Crystal	Symmetry	Case	Functional	Result
tetragonal AlCoRhTi	#99	-	MACE-MPA-0 (machine-learned potential)	lowest optical-branch frequency at the BZ center (negative for an imaginary mode) 145.3 cm⁻¹
trigonal ordered Si0.5Ge0.5	#156	under uniaxial strain of +3.6% in the [11-20] direction	DFT (PBEsol)	lowest optical-branch frequency at the BZ center (negative for an imaginary mode) 52.55 cm⁻¹
antifluorite Na2O	-	-	DFT (PBE)	lowest optical-branch frequency at the BZ center (negative for an imaginary mode) 232.7 cm⁻¹; ε∞ (isotropic average) 3.257; zero-frequency electronic refractive index (directional average) 1.805; birefringence (ne − no) 0.000
rhombohedral GaYN2	#166	-	PET-OMat-S (machine-learned potential)	lowest optical-branch frequency at the BZ center (negative for an imaginary mode) 76.46 cm⁻¹